Calculated properties

[DD-PBE0 on HSE06 geometries] HfO2 [Pca21, No. 29], C_{O}, charge +3, spin 1/2, on the O site with 4 Hf at a mean 2.18 Å, about C1 symmetry, nucleus: O with 1 C at 1.39 Å and 3 Hf at 2.18 to 2.32 Å, 1.39 Å from the atom with the most spin (remark: the electron may be partly the host's own): Fermi contact hyperfine coupling a_iso of ¹⁷O = -11.1 MHz, ¹⁷O dipolar hyperfine coupling T (A∥ = a_iso + 2T) = -14.6 MHz, oxygen-17 quadrupole coupling constant (QCC) = -6.70 MHz, spin density integrated over the atom's Voronoi cell = 0.087 electrons
[HSE06] alpha-quartz SiO2 [P3221, No. 154], C_{O}–C_{O}, charge +1, spin 1/2, about C1 symmetry, nucleus: O with 2 Si at 1.57 to 1.64 Å, 2.98 Å from the atom with the most spin (remark: this charge is never the stable one): Fermi contact hyperfine coupling a_iso of ¹⁷O = -3.85 MHz, ¹⁷O dipolar hyperfine coupling T (A∥ = a_iso + 2T) = -6.15 MHz, oxygen-17 quadrupole coupling constant (QCC) = -5.19 MHz, asymmetry of the EFG tensor = 0.47, spin density integrated over the atom's Voronoi cell = 0.032 electrons, spin-up minus spin-down s occupation in the atom's PAW sphere = 0.001 electrons
[r²SCAN on HSE06 geometries] α-Al2O3 [R-3c], Ge on Al's site, charge 0, spin 1/2, about C3 symmetry, nucleus: O with 3 Al at 1.85 to 1.97 Å and 1 Ge at 2.12 Å, 2.12 Å from the atom with the most spin, mean of 3 alike (remark: this charge is never the stable one; in a test radical the isotropic part was over 25% off the all-electron value): Fermi contact hyperfine coupling a_iso of ¹⁷O = -55.8 MHz, ¹⁷O dipolar hyperfine coupling T (A∥ = a_iso + 2T) = -10.0 MHz
[DD-PBE0 on HSE06 geometries] HfZrO4 [Pc], Cu on Hf's site, polar orthorhombic phase, Hf and Zr in alternate (001) planes, charge +1, spin 2, about C1 symmetry, nucleus: O with 1 Cu at 1.98 Å, 2 Zr at 2.14 to 2.34 Å and 1 Hf at 2.24 Å, 1.98 Å from the atom with the most spin (remark: this charge is never the stable one; a lower, rearranged state exists): Fermi contact hyperfine coupling a_iso of ¹⁷O = -13.7 MHz, ¹⁷O dipolar hyperfine coupling T (A∥ = a_iso + 2T) = -8.44 MHz, oxygen-17 quadrupole coupling constant (QCC) = -4.45 MHz, spin density integrated over the atom's Voronoi cell = 0.197 electrons